Sr17Cu18ZnP18 (C2), (31-1) surface by r²SCAN (remark: perhaps lowered by a distortion) → surface energy 0.94 J/m²